DFT results

Within r2SCAN+rVV10, LiCuSe2 [Pnnm] is found to have a net spin moment of 0.0 μB per atom.